| crystal | space group | case | method | remark | result |
|---|---|---|---|---|---|
| the reaction CHNH2* → NH2* + CH* on Si-terminated Mo3Si(110) | - | - | optB88-vdW//rev-vdW-DF2 | not checked against measurements | reaction energy with each species adsorbed separately -0.38 eV |
| the gas-phase dissociation CH2FCHF → CHF=CHF + H | - | parent molecule: 1,2-difluoroethyl radical | B2GP-PLYP-D3(BJ)//ωB97X-D3(BJ) | not checked against measurements | bond dissociation energy at 0 K 1.62 eV |
| a-SiO2 slab with 4.1 surface OH per nm² | - | reaction [C2H3O2]* + Hf(OiPr)4 → OiPr* + [C2H3O2]Hf(OiPr)3 (Hf(OiPr)4 = tetraisopropoxohafnium) at a full inhibitor layer of acetic acid (bound by AcOH + OH* → C2H3O2* + H2O; 3.4 per nm²), less one molecule per cell,, 1.45 nm² periodic slab, gas held at 10 Pa | transition-state theory on ωB97M-V//r2SCAN+rVV10 | not checked against measurements; an unconfirmed saddle; one patch of a glass that a learned potential made; the slab has a lower form; with estimated vibrations | common logarithm of the net per-site reaction rate in s⁻¹ at 150 °C, competition from other reactions ignored 1.1; common logarithm of the net per-site reaction rate in s⁻¹ at 250 °C, competition from other reactions ignored 3.3; common logarithm of the net per-site reaction rate in s⁻¹ at 350 °C, competition from other reactions ignored 2.5 |
| amorphous InGaZnO4 | - | H atom (of a hydroxyl; nearest O at 0.969 and 2.42 Å; its O has Ga at 2.11 Å (which has 5 O), Zn at 2.11 Å (6 O), In at 2.19 Å (5 O)) at interstitial H (charge +1; as a hydroxyl; nearest metals Ga at 2.6 Å, In at 2.6 Å, Zn at 2.6 Å, Zn at 2.9 Å and Ga at 3.2 Å) | r2SCAN meta-GGA | such values missed their lab check, which had only other elements; a learned potential made the glass; includes a lasting rearrangement of the glass | C_Q(²H) 0.290 MHz; EFG asymmetry parameter η 0.04 |
| amorphous multicomponent oxide with In, Ga and Zn cations in a mole ratio of 4:2:3 | - | In atom (neighbours O at 2.10, 2.27, 2.35 and 2.48 Å; nearest metal Zn at 3.13 Å; 1.5 Å from the defect) with the most spin in its sphere at an O vacancy (charge +1; the missing O was bonded to 1 In, 1 Ga and 1 Zn; nearest metals In at 1.5 Å, Zn at 2.1 Å, Zn at 2.8 Å, Ga at 3.2 Å and Ga at 3.4 Å) | r2SCAN meta-GGA | a learned potential made the glass; this form is never the stable one in HSE06 | integrated s spin density within the atom's PAW sphere 0.177 electrons; p-orbital spin population in the atom's PAW sphere 0.068 electrons; d-orbital spin population in the atom's PAW sphere -0.002 electrons |
| a-SiCN:H with 39 at.% H (modeled as Si36N22C28H54) | - | reaction Si-H + HF → Si-F + H2 of one molecule with one Si-H bond, attack at Si bearing 1 H and 3 N, leaving H attached to 1 Si, one 1.47 Å bond chosen as representative | r2SCAN on r2SCAN+rVV10 geometries | barely checked against measurements; the glass is a bond-switching model; probably about 0.2 eV too low, to judge by coupled cluster on molecules | energy of the activated complex relative to the free gas and the bare glass 1.25 eV; ΔE‡ relative to the molecule's lowest minimum beside the bond 1.60 eV |
| the asymmetric 50° grain boundary (1 2 -5)/(-1 1 -4) in Os2Al3-type Ru2Al3 | - | - | PBEsol + Landauer transport | the same calculation in r2SCAN missed its lab check on pure metals' clean boundaries; a form of nearly equal energy has another resistance; may not be converged | area-normalized resistance 2.83 fΩ m²; 1 − T̄ for electrons incident from the (1 2 -5) grain (T̄ = mean transmission probability) 57.8 %; 1 − T̄ for electrons incident from the (-1 1 -4) grain (T̄ = mean transmission probability) 57.0 %; area-normalized Landauer conductance 0.2033 ×10¹⁵ S/m² |
| Ta in place of Nb at the 180° domain wall on (11-20) in R3c LiNbO3 | - | the Y wall, charge 0, defect at (0, 0, 0) of the non-polar parent's rhombohedral cell, one defect per 82 Å² of wall | r2SCAN+rVV10 | not checked against measurements | domain-wall binding energy of the defect (positive = bound) 0.042 eV; unsigned energy difference of the defect between the two domains 0.001 eV |
| W(NtBu)2(NMe2)2 adsorbed on Si0.5Ge0.5(100)-(2×1), with one Cl on each dimer atom | - | coverage 0.41 per nm², intact | HSE06-D3//r2SCAN+rVV10 | not checked against measurements; the gap nearly closes, so it's sensitive to the cell and method; one random arrangement of the alloy | adsorption energy (negative if bound) -0.67 eV |
| wurtzite Al0.75Sc0.25N with O on 6.25% of the anion sites and compensating vacancies on 2.08% of the cation sites | - | (0001) film at -3% biaxial strain, one quasi-random Al35Sc12N45O3 cell, single domain | DFT-LDA | the same calculation in r2SCAN+rVV10 missed its lab check | piezoelectric strain coefficient d33,f of a clamped thin film, normal to the film plane 4.71 pm/V |
| an extra Li atom in amorphous Ga2O3 | - | Fermi level at mid-gap | PBEsol on r2SCAN geometries | not checked against measurements; a learned potential made the glass | thermodynamically stable charge state 1 e |
| the gas-phase dissociative electron attachment e⁻ + Te(SiH3) → Te + SiH3⁻ | - | - | ωB97M-V//ωB97X-D3(BJ) | not checked against measurements | minimum energy thermochemically required for the reaction at 0 K 1.24 eV |
| Re(0001) with 3.8 F per nm² on its terrace | - | etch step *ReF2 + *F → ReF3(g) (the Re is an adatom, and takes F from the terrace), 1.05 nm² cell | rev-vdW-DF2//r2SCAN+rVV10 | not checked against measurements; a structure isn't fully relaxed | transition-state energy relative to the adsorbed products 0.51 eV |
| CoAl(110)/FE-HfO2(001) (Pca2_1)/CoAl(110) junction at zero bias (short circuit) | - | 8 cation layers thick, CsCl-type CoAl strained to match the film, abrupt interfaces, single domain, polarization referenced to cubic fluorite | RPBE on r2SCAN+rVV10 geometries | the same calculation in r2SCAN+rVV10 missed its lab check; the electrode is strained by up to 7.3%; includes any change in the interface's bonding | ΔΦB for electrons (P away from electrode − P toward electrode) -0.87 eV |
| thermal ALD of Al3Ti on Al-terminated Al3Ti(110) from TiCl4, then AlCl3, then H2 | - | doses: 10 Pa for 2 s then 100 Pa for 10 s then 100 Pa for 10 s, with 5 s purges | a mean-field microkinetic model on optB88-vdW//rev-vdW-DF2 (worse than guessing on published processes) | this model missed its lab check; saturation is unsure, as dense layers rebuild the surface; etching; that may be false, as this functional puts deposition too far uphill; the amount may depend on the film's assumed reach | net growth per cycle (GPC) of Al at 400 °C -11 atoms/nm²; net growth per cycle (GPC) of Ti at 400 °C -3.8 atoms/nm² |
| diamond cubic Si | Fd-3m | Tl on a lattice site | HSE06 hybrid DFT | - | nearest-neighbour Tl–Si distance, charge state 0 2.51 Å; off-centre displacement of the Tl atom at charge 0 0.09 Å; nearest-neighbour Tl–Si distance, charge state -1 2.50 Å; off-centre displacement of the Tl atom at charge -1 0.03 Å |